{"compound": "Ga5Al4As5Te6", "space_group": "C2", "method": "r²SCAN", "magnetic moment per atom [μB per atom]": 0.00}
{"compound": "Ag5AsSe4I2", "space_group": "Amm2", "method": "HSE06", "theoretical electronic band gap [eV]": 1.12}
{"compound": "CuZrF6", "space_group": "P-1", "method": "r2SCAN+rVV10", "mass per unit volume [g/cm^3]": 4.21, "signed distance to the hull of all other phases (positive above) [meV/atom]": 61, "cohesive energy of the solid [eV atom⁻¹]": 5.12}
{"compound": "Cu2ZrCl6", "space_group": "P-31m", "method": "HSE06+D3", "magnetic moment per atom [μB per atom]": 0.00}
{"compound": "LBO (LiB3O5)", "space_group": "Pna2_1", "method": "r²SCAN", "ΔH_f [eV atom⁻¹]": -2.59, "observed": "formation enthalpy -2.69 eV/atom (orthorhombic, 298 K)"}
{"compound": "orthorhombic LaFeO3", "space_group": "Pnma", "method": "r²SCAN", "magnetic moment per atom [μB per atom]": 0.00, "observed": "saturation moment per atom 0.0088 μB (orthorhombic perovskite, single crystal, in a saturating field, weak ferromagnetic moment of canted antiferromagnet, bulk)"}
{"compound": "Na4Cu3Cr6S12", "space_group": "P1", "system": "transition: Curie", "method": "r2SCAN+rVV10 fit to orders", "T_C^MFA (total-energy mapping) [K]": 225, "Weiss constant from a fit to ordered spin states [K]": 211, "magnon bandwidth from energy mapping [meV]": 68, "D_sw (energy-mapping method) [meV Å²]": 52}
{"compound": "Na2AuH3", "space_group": "R-3m", "method": "PBE", "mass per unit volume [g/cm^3]": 4.64, "signed distance to the hull of all other phases (positive above) [meV/atom]": 4, "cohesive energy of the solid [eV atom⁻¹]": 2.19}